HSE gives monoclinic Cs₄Pt₂S₂TeSe (space group Cm) (at 4 GPa) a calculated Eg^dir of 2.311 eV.
RPA@r2SCAN gives hexagonal PdAg (space group P6̄m2) a formation energy from the elements of -0.07 eV per atom.
GGA-PBEsol predicts that rhombohedral In₅Al₃P₈ (space group R3m) has a minimum optical phonon frequency ω_min at the Γ point (imaginary modes negative) of 30.85 cm⁻¹.
HSE gives orthorhombic LaBiAl₂O₆ (space group Imm2) (-1.5% uniaxial strain along [100]) a calculated energy gap of 4.76 eV.